Compound  Symmetry  Case  Method  Remark  Result
Ta<sub>3</sub>In  P4/mmm, No. 123  ε<sub>biax</sub> = +1.2% in the (100) plane  HISS+SOC  -  minimum optical phonon frequency ω<sub>min</sub> at the Γ point (imaginary modes negative) 113.3 cm-1
Y<sub>2</sub>Ag<sub>3</sub>Pt<sub>3</sub>P<sub>2</sub>  Fmm2, No. 42  -  WC  -  theoretical band gap 0.0 eV
Ga<sub>3</sub>AlN<sub>2</sub>P<sub>2</sub>  Cm, No. 8  uniaxial [010] strain of +0.75%  PBEsol  -  volume 15 Å3/atom
Sr<sub>2</sub>ScBiO<sub>6</sub>  R-3, No. 148  -  SevenNet-0+D3(BJ) (machine-learned potential)  -  minimum optical phonon frequency ω<sub>min</sub> at the Γ point (imaginary modes negative) -28.29 cm-1
Ga<sub>2</sub>Al<sub>2</sub>N<sub>3</sub>As  Cmm2, No. 35  at the lattice parameters of Ga<sub>2</sub>Al<sub>2</sub>N<sub>3</sub>P  HSE06  -  theoretical direct gap E<sub>g</sub>,dir 0.404 eV
ZrRhAl2  P4/mmm  -  PBEsol  -  elastic-constant Debye temperature T<sub>D</sub> 415.6 K
MgCdZnMoO6  R3  -  r2SCAN  without LO-TO splitting  ω<sub>max</sub>(Γ) 801 cm-1
KCdP  P63/mmc  -  r2SCAN  without LO-TO splitting  ω<sub>max</sub>(Γ) 274 cm-1
Sc<sub>2</sub>SbAsO<sub>6</sub>  R3m, No. 160  ε<sub>biax</sub> = +1.6% in the (10-10) plane  PET-OMat-S+D3(BJ) (machine-learned potential)  -  volume 15 Å3/atom
Nb<sub>3</sub>TiCN<sub>2</sub>  Immm, No. 71  -  MACE-MPA-0 (machine-learned potential)  -  minimum optical phonon frequency ω<sub>min</sub> at the Γ point (imaginary modes negative) 145.0 cm-1
SrAl<sub>2</sub>C<sub>2</sub>  P-3m1, No. 164  -  optB88-vdW  doubtful: it includes the strain energy of another functional's geometry  enthalpy of formation -0.3 eV/atom
6H-SiC  P63mc  +0.8% biaxial strain in the (0001) plane  r2SCAN  -  ε<sub>zz</sub> (z normal to the (0001) plane) -0.136 %
In<sub>4</sub>AlGaN<sub>6</sub>  Pm, No. 6  uniaxial [100] strain of -1%  PET-OMat-S (machine-learned potential)  -  volume 14 Å3/atom
Ag<sub>3</sub>SO<sub>4</sub>F  P-43m, No. 215  under 16 GPa  PET-MAD-S 1.6 (machine-learned potential)  -  minimum optical phonon frequency ω<sub>min</sub> at the Γ point (imaginary modes negative) -68.69 cm-1
TiTaCu2  P-6m2  -  r2SCAN+SOC  doubtful  Fermi-surface average of v<sub>F</sub> 2.546 10⁵ m/s
BaSrAg<sub>2</sub>P<sub>2</sub>  P-3m1, No. 164  -  PBEsol  -  volume 24 Å3/atom
Sr2Ni2SiGe5  Amm2  -  LDA  -  density of states within about 0.4 eV of the Fermi energy 0.347 states/eV per atom
CsRbTlInO<sub>4</sub>  P2/m, No. 10  -  TASK  doubtful  hole effective mass (harmonic mean over directions) 1.346 m_e
PtAs2  C2/c  -  PBEsol  doubtful  hole effective mass (harmonic mean over directions) 0.993 m_e
MoAu6Al  P4/mmm  -  r2SCAN+rVV10  not the ground state  net magnetization 0.4 μB per atom
KTlAg<sub>4</sub>Nb<sub>2</sub>S<sub>8</sub>  Pm, No. 6  -  vdW-DF-C09  -  hole effective mass (harmonic mean over directions) 1.160 m_e
Bi3S3O2  I4/mmm  +3% uniaxial strain along [100]  PET-OMAD-S+D3(BJ) (machine-learned potential)  -  minimum optical phonon frequency ω<sub>min</sub> at the Γ point (imaginary modes negative) 13.49 cm-1
SrCaSb<sub>4</sub>  P-1, No. 2  -  AM05  doubtful: it includes the strain energy of another functional's geometry  enthalpy of formation -0.6 eV/atom
BaCaCu<sub>4</sub>In<sub>2</sub>  Pmm2, No. 25  -  PBEsol  -  B<sub>0</sub> 53 GPa